Simulation summary

DFT-LDA gives monoclinic K$_2$MgZnSTe$_2$ (No. 8) (remark: doubtful: it includes the strain energy of another functional's geometry) an E$_{form}$ of -0.98 eV/atom.
PET-OMat-S (machine-learned potential) predicts that triclinic RbScGeBr$_3$Cl$_3$ (No. 1) has an E$_{form}$ of -1.70 eV/atom.
r²SCAN+SOC predicts that NbW3CN3 (Amm2) has an E$_{form}$ of -0.47 eV/atom.
Measurements on NaHS (R-3m) find a formation enthalpy of -56.5 kcal/mol, or -0.817 eV/atom (298 K). RPA@r²SCAN gives monoclinic sodium sulfhydrate (NaHS) (No. 11) an E$_{form}$ of -0.89 eV/atom.
In the lab, Ni2Al3 (hexagonal, P-3m1) shows a formation enthalpy of -282.4 kJ/mol (298 K). DFT (PBEsol) predicts that tetragonal Ni$_2$Al$_3$ (No. 139) has an E$_{form}$ of -0.52 eV/atom.
MACE-MPA-0 (machine-learned potential) predicts that hexagonal La$_2$LuScO$_6$ (No. 187) has an E$_{form}$ of -3.42 eV/atom.
MS0 predicts that BaAuGa3 (I4mm) has an E$_{form}$ of -0.62 eV/atom.
optB88-vdW predicts that orthorhombic HfMoC (No. 69) has an E$_{form}$ of -0.08 eV/atom.
PET-MAD-S 1.6 (machine-learned potential) gives cubic YGaF$_6$ (No. 225) an E$_{form}$ of -3.66 eV/atom.
RPA@PBEsol predicts that cubic Nb$_2$CrFe (No. 225) (remark: doubtful: it includes the strain energy of another functional's geometry) has an E$_{form}$ of -0.02 eV/atom.
MACE-MPA-0 (machine-learned potential) predicts that hexagonal Pd$_6$Ge$_2$Si (No. 189) has an E$_{form}$ of -0.61 eV/atom.
PET-OMat-S (machine-learned potential) gives monoclinic Ag$_2$ZnSiS$_2$Te$_2$ (No. 5) an E$_{form}$ of -0.30 eV/atom.
TM gives trigonal Cd$_5$SnS$_5$Te (No. 156) an E$_{form}$ of -0.48 eV/atom.
r²SCAN-L gives PtPdZn (I4mm) an E$_{form}$ of -0.43 eV/atom.
DFT (PBEsol) gives tetragonal NbMoN (No. 129) an E$_{form}$ of -0.91 eV/atom.
r2SCAN meta-GGA gives monoclinic HfTiZr$_2$S$_6$Se$_2$ (No. 8) (remark: doubtful: it includes the strain energy of another functional's geometry) an E$_{form}$ of -1.66 eV/atom.
PBEsol+D3(BJ) gives Zn7SeS5Te (Cm) (remark: doubtful: it includes the strain energy of another functional's geometry) an E$_{form}$ of -0.72 eV/atom.
optB88-vdW predicts that tetragonal CoHf$_{8}$RhZn$_{2}$ (No. 139) (remark: doubtful: it includes the strain energy of another functional's geometry) has an E$_{form}$ of -0.33 eV/atom.
optB88-vdW predicts that trigonal InAl$_2$BP$_4$ (No. 156) (remark: doubtful: it includes the strain energy of another functional's geometry) has an E$_{form}$ of -0.28 eV/atom.
r2SCAN meta-GGA gives tetragonal LiSr$_2$NSe (No. 123) an E$_{form}$ of -1.31 eV/atom.
rVV10 gives trigonal Nb$_2$TeSe$_3$ (No. 156) an E$_{form}$ of -0.69 eV/atom.
DFT (PBEsol) predicts that orthorhombic TaNbN$_2$ (No. 25) has an E$_{form}$ of -1.34 eV/atom.
MACE-MPA-0 (machine-learned potential) gives monoclinic KRbI$_2$O$_6$ (No. 6) an E$_{form}$ of -1.16 eV/atom.
r2SCAN meta-GGA predicts that monoclinic Sc$_2$Si$_2$Se$_7$ (No. 12) has an E$_{form}$ of -0.94 eV/atom.